When La7BiNi8O16(O2)8 [P1] is calculated with r2SCAN+U, the density is 5.83 g cm⁻³ and the formation energy ΔEcp relative to the most competing phases is 182 meV/atom.
We ran band alignment in G0W0 (on r2SCAN's bands) on CrW2O9 (001) [P-1] (remark: the crystal distorts in a learned potential) and found that its quasiparticle ionisation energy (IE) from G_0W_0 is 9.79 eV and its G0W0 electron affinity of the most stable surface is 6.12 eV.
We ran DFT (r2SCAN) on a neutral O vacancy defect (v_O) in Ba2ZrWO6 [Fm-3m] and found that its total magnetic moment change ΔM upon vacancy formation is 0.10 Bohr magnetons.
We ran DFT (r2SCAN) on the (120) surface of ScNi3 [Pmc21] and found that its E_surf is 2.15 J m⁻².
We ran r2SCAN+rVV10 on Cs2Sr2Nb3O10 [I4/mmm] and found that its compression modulus is 95 GPa.
We ran DFT (r2SCAN) on LaNi2Ir3 (30-31) [P6/mmm] (no spin) and found that its E_surf is 2.22 J m⁻².
When WMo35N19 [Cm] is calculated with DFT (r2SCAN), the density of states at the Fermi level is 0.439 per eV per atom.
We ran r2SCAN+rVV10 on MgIn2Se2S2 [Imma] and found that its calculated band gap Eg is 0.93 eV.
We ran DFT (r2SCAN) on AgZn6AlTe2S6 [Pmn21] and found that its density is 4.57 g cm⁻³ and its formation energy ΔEcp relative to the most competing phases is 42 meV/atom.
We ran r2SCAN+rVV10 on LiNbSeS (10-11) [P63mc] (remark: may be polar) and found that its E_surf is 1.27 J m⁻².
We ran hybrid DFT (HSE06) on BaSi4O9 [Ama2] and found that its ΔEf is -2.98 eV per atom.
When Ba8Y4Cu12O25 [Pmmm] is calculated with DFT (r2SCAN), the density is 6.20 g cm⁻³, the formation energy ΔEcp relative to the most competing phases is 2 meV/atom, the cohesive energy is 5.18 eV per atom and the density of states at the Fermi level is 0.19 per eV per atom.
When SrNpO4 [Cmmm] is calculated with DFT (r2SCAN), the max. atomic moment is 0.92 Bohr magnetons, the volume magnetization μ0M is 0.00 T and the lowest energy among non-FM spin configurations, referenced to FM is -6 meV per magnetic atom.
We ran DFT (r2SCAN) on Y2CdGa3Ge [Cmmm] and found that its atomic volume is 20.6 A^3/atom.
We ran a learned potential, on a structure that the potential relaxed and DFT didn't on V4Mo4Os4Si23 [C2] and found that its MLIP-relaxed volume (no DFT relaxation) is 13.01 A^3/atom, its MLFF formation energy E_form of the MLFF-optimised structure without DFT re-optimisation is -0.352 eV per atom and its ML-potential decomposition energy (negative if stable, structure relaxed by the potential and not by DFT) is 88 meV/atom.
We ran DFT (r2SCAN) on Tm3B5O12 [Pmna] and found that its density is 6.92 g cm⁻³ and its formation energy ΔEcp relative to the most competing phases is 5 meV/atom.